At the PBEsol level, AlIn3NP3 (Cm, monoclinic) (shear strain of +3.6% between the [001] and [010] directions) shows an E_strain of 3.297 meV per atom and a shear stress component of 1.405 GPa.
According to r2SCAN+D3(BJ), AgO2Sr (C2/m, monoclinic) (+2.4% [001] uniaxial strain) has an E_strain of 2.365 meV per atom and a uniaxial stress (tension positive) of 2.089 GPa.
At the r2SCAN+rVV10 level, ScAl3N4 (P3m1) (-1% biaxial strain in the (0001) plane) shows an E_strain of 2.743 meV per atom and an average in-plane stress (tensile positive) of -3.878 GPa.
At the OFR2 level, BGa3P4 (P-4m2, tetragonal) (ε_biax = +2.25% in the (001) plane) shows an E_strain of 9.493 meV per atom and an average in-plane stress (tensile positive) of 3.529 GPa.
According to r2SCAN, chalcopyrite As2SnZn (+1% biaxial strain parallel to (001), zero out-of-plane strain) has an E_strain of 2.149 meV per atom and an average in-plane stress (tensile positive) of 1.333 GPa.
At the vdW-DF3-opt2 level, orthorhombic perovskite KNbO3 (shear strain of +3.38% between the [001] and [100] directions) shows an E_strain of 3.679 meV per atom and a shear stress component of 2.795 GPa.
According to r2SCAN, As3Ga3In2P2 (Imm2, orthorhombic) (ε_biax = -2% in the (001) plane) has an E_strain of 6.870 meV per atom and an average in-plane stress (tensile positive) of -2.363 GPa.
At the r2SCAN+D3(BJ) level, FScSe (C2/m, monoclinic) (+2.25% biaxial strain parallel to (001), zero out-of-plane strain) shows an E_strain of 10.04 meV per atom and an average in-plane stress (tensile positive) of 3.809 GPa.
According to r2SCAN, Be2Se3TeZn2 (Pm, monoclinic) (ε_biax = -2% in the (100) plane) has an E_strain of 8.137 meV per atom and an average in-plane stress (tensile positive) of -3.170 GPa.
According to PBEsol, Al2GaN4Sc (Pmm2, orthorhombic) (ε_biax = +4.5% in the (001) plane) has an E_strain of 24.10 meV per atom and an average in-plane stress (tensile positive) of 6.896 GPa.
At the LDA level, BMg3N3 (P4/mmm, tetragonal) (ε_biax = +3% in the (001) plane) shows an E_strain of 16.00 meV per atom and an average in-plane stress (tensile positive) of 7.428 GPa.
According to PET-OMAD-S (machine-learned potential), MgMoN2 (P63/mmc, hexagonal) ([0001] axis strained by +2%, remaining dimensions unchanged) has an E_strain of 5.804 meV per atom and a uniaxial stress (tension positive) of 9.631 GPa.
According to MACE-MPA-0 (machine-learned potential), Cr3N2 (R-3m, rhombohedral) (-2.4% [1-100] uniaxial strain) has an E_strain of 4.667 meV per atom and a uniaxial stress (tension positive) of -7.302 GPa.
According to vdW-DF, monoclinic Ag2CO3 (shear strain of +0.75% between the [001] and [010] directions) has an E_strain of 0.056 meV per atom and a shear stress component of 0.165 GPa.
According to r2SCAN, ilmenite O3SnZn (+1.2% [0001] uniaxial strain) has an E_strain of 0.935 meV per atom and a uniaxial stress (tension positive) of 2.202 GPa.
At the TM level, Al2SiTe (I-42d, tetragonal) (shear strain of +0.75% between the [001] and [100] directions) shows an E_strain of 0.171 meV per atom and a shear stress component of 0.283 GPa.
According to optPBE-vdW, ordered AlP0.5As0.5 (P-4m2, tetragonal) ([001] axis strained by +2.4%, remaining dimensions unchanged) has an E_strain of 4.408 meV per atom and a uniaxial stress (tension positive) of 2.675 GPa.
According to PET-OMAD-S (machine-learned potential), ordered Sn0.5Ge0.25Si0.25 (P-4m2, tetragonal) (ε_biax = -0.5% in the (001) plane) has an E_strain of 0.340 meV per atom and an average in-plane stress (tensile positive) of -0.397 GPa.
At the PBEsol level, Al2In2PAsSb2 (Cm) (-1.5% uniaxial strain along [100]) shows an E_strain of 1.767 meV per atom and a uniaxial stress (tension positive) of -1.358 GPa.
According to r2SCAN, wolframite-type NbO4Sc (+2% [001] uniaxial strain) has an E_strain of 3.135 meV per atom and a uniaxial stress (tension positive) of 4.344 GPa.
According to r2SCAN, ordered AgCl0.75Br0.25 (I-42m, tetragonal) (-1.5% [001] uniaxial strain) has an E_strain of 0.020 meV per atom and a uniaxial stress (tension positive) of -0.015 GPa.
According to PET-OMat-S (machine-learned potential), InKS (P21/m, monoclinic) (ε_biax = +2% in the (001) plane) has an E_strain of 1.623 meV per atom and an average in-plane stress (tensile positive) of 0.376 GPa.
At the HSEsol level, In4N2PSb (P3m1, trigonal) (ε_biax = -2% in the (0001) plane) (remark: doubtful) shows an E_strain of 7.717 meV per atom.
At the SevenNet-l3i5 (machine-learned potential) level, O6Sc2Sr3 (I4/mmm, tetragonal) (ε_biax = +2.4% in the (001) plane) shows an E_strain of 10.87 meV per atom and an average in-plane stress (tensile positive) of 4.576 GPa.